DFT results

Compound, Space group, Case, Functional, Remark, Typical C–C nearest-neighbor distance [Å], Typical interatomic distance from carbon to the closest nickel atom [Å], Typical interatomic distance from carbon to the closest silicon atom [Å], Typical Ni–Ni nearest-neighbor distance [Å], Typical interatomic distance from nickel to the closest silicon atom [Å], Typical Si–Si nearest-neighbor distance [Å]
NiSi2, No. 225, "randomly located carbon interstitial defects (C_i), concentration of 5.8 per 100 host sites", DFT (PBEsol), many defects may have changed form on relaxing; not fully relaxed, 3.53, 1.92, 1.82, 3.62, 2.28, 2.57